First-principles data

crystal  space group  method  result
monoclinic Ni5Zn  #12  r2SCAN + spin-orbit coupling  MAE per unit volume 0.038 MJ/m³; magnetocrystalline anisotropy energy 0.0031 meV per magnetic atom
orthorhombic MnFe6Co5  #65  r2SCAN + spin-orbit coupling  MAE per unit volume 0.050 MJ/m³; magnetocrystalline anisotropy energy 0.0036 meV per magnetic atom; anisotropy field 0.051 T; magnetic hardness parameter 0.10; theoretical maximum energy product 98 kJ/m³
MnRu4Al5  P4/mmm  r2SCAN + spin-orbit coupling  MAE per unit volume -0.12 MJ/m³; magnetocrystalline anisotropy energy -0.10 meV per magnetic atom
tetragonal VMoNi14  #123  r2SCAN + spin-orbit coupling  MAE per unit volume -0.12 MJ/m³; magnetocrystalline anisotropy energy -0.032 meV per magnetic atom
hexagonal Y2Co3Al  #194  r2SCAN + spin-orbit coupling  MAE per unit volume -0.47 MJ/m³; magnetocrystalline anisotropy energy -0.098 meV per magnetic atom
tetragonal Fe3Co4Al  #123  r2SCAN + spin-orbit coupling  MAE per unit volume -0.12 MJ/m³; magnetocrystalline anisotropy energy -0.010 meV per magnetic atom
orthorhombic Hf3Mn4P4  #71  r2SCAN + spin-orbit coupling  MAE per unit volume 0.089 MJ/m³; magnetocrystalline anisotropy energy 0.022 meV per magnetic atom
tetragonal Sc2VPd9  #123  r2SCAN + spin-orbit coupling  MAE per unit volume -0.16 MJ/m³; magnetocrystalline anisotropy energy -0.19 meV per magnetic atom